formula	space group	system	theory	result
beta-bismuth tetratitanate	-	electrons in the conduction band	r²SCAN with spin–orbit coupling	thermopower at 600 K for a doping level of 1e+18 cm⁻³ -706 μV K⁻¹; thermopower at 600 K for a doping level of 1e+19 cm⁻³ -508 μV K⁻¹; thermopower at 600 K for a doping level of 1e+20 cm⁻³ -312 μV K⁻¹; thermopower at 600 K for a doping level of 1e+21 cm⁻³ -130 μV K⁻¹
indium aluminum antimonide InAl₂Sb₃	Cc, monoclinic	-	r²SCAN+rVV10 and r²SCAN	hole polaron coupling constant (Froehlich alpha) 0.152; polaronic binding energy of a hole 4.4 meV; m* (hole polaron) 0.37 m_e; averaged LO-phonon energy E_LO 29 meV